orthorhombic NpSi(001) surface [#63], 17.0-Å-thick slab by r2SCAN+SOC → near-Fermi-level density of states (DOS, window half-width ≈ 0.2 eV) 1.948 states/eV per atom
Ti2RuAu [P4/mmm], (110) surface, 6.4 Å film by HSE06 hybrid DFT → near-Fermi-level density of states (DOS, window half-width ≈ 0.2 eV) 0.592 states/eV per atom
RhPdAs [P4/nmm], (100) surface, 9.6 Å film by r2SCAN meta-GGA → near-Fermi-level density of states (DOS, window half-width ≈ 0.2 eV) 0.474 states/eV per atom
triclinic Ni13V2(010) surface [#2], 11.4-Å-thick slab by DFT (PBEsol) → near-Fermi-level density of states (DOS, window half-width ≈ 0.2 eV) 1.423 states/eV per atom
tetragonal MoNb2(001) surface [#139], 9.7-Å-thick slab by DFT-LDA → near-Fermi-level density of states (DOS, window half-width ≈ 0.2 eV) 1.232 states/eV per atom
IrNiSn4 [P4/mmm], (101) surface, 3.6 Å film by r2SCAN+rVV10 (remark: doubtful) → near-Fermi-level density of states (DOS, window half-width ≈ 0.2 eV) 0.634 states/eV per atom
tetragonal AuPt2(110) surface [#139], 5.9-Å-thick slab by optB88-vdW → near-Fermi-level density of states (DOS, window half-width ≈ 0.2 eV) 1.321 states/eV per atom
GeSbTa, (100)-oriented film, ~7 Å thick, indexed on the ordered crystal's axes, outermost Ta replaced by Nb by HSE06 hybrid DFT → near-Fermi-level density of states (DOS, window half-width ≈ 0.2 eV) 0.616 states/eV per atom
CsCl-type CaPd by vdW-DF-cx → near-Fermi-level density of states (DOS, window half-width ≈ 0.2 eV) 0.389 states/eV per atom
Zr2Sn [Pnma], (001) surface, 18.2 Å film by r2SCAN meta-GGA → near-Fermi-level density of states (DOS, window half-width ≈ 0.2 eV) 0.858 states/eV per atom
tetragonal AuPd3(100) surface [#139], 3.9-Å-thick slab by DFT (PBEsol) → near-Fermi-level density of states (DOS, window half-width ≈ 0.2 eV) 1.937 states/eV per atom
monoclinic Au4HfSc(010) surface [#12], 7.0-Å-thick slab by r2SCAN meta-GGA → near-Fermi-level density of states (DOS, window half-width ≈ 0.2 eV) 0.583 states/eV per atom
rhombohedral Rh4Ru [#166] by DFT (PBEsol) → near-Fermi-level density of states (DOS, window half-width ≈ 0.2 eV) 1.166 states/eV per atom
rhombohedral FeIr2Pd(11-20) surface [#160], 8.1-Å-thick slab by SOGGA → near-Fermi-level density of states (DOS, window half-width ≈ 0.2 eV) 1.126 states/eV per atom, spin polarization around the Fermi energy 18.09 %, maximum spin magnetic moment on a single atom 2.858 μB
trigonal ordered Sr0.5Ca0.5AuGa [#164] by r2SCAN+SOC → near-Fermi-level density of states (DOS, window half-width ≈ 0.2 eV) 0.494 states/eV per atom
tetragonal Mg4NbRh5(101) surface [#123], 12.2-Å-thick slab by rev-vdW-DF2 → near-Fermi-level density of states (DOS, window half-width ≈ 0.2 eV) 0.671 states/eV per atom